{"formula": "Ca3Mg2Cu2Sb4", "sg": "P-3m1", "case": "(10-10) surface, ending in half a plane of Ca over MgCuSb2", "xc": "r2SCAN+rVV10", "surface energy [J/m²]": 1.01}
{"formula": "BaMn2Bi2", "sg": "I4/mmm", "case": "(103) surface, ending in Mn over Bi", "xc": "r2SCAN+rVV10", "surface energy [J/m²]": 0.58}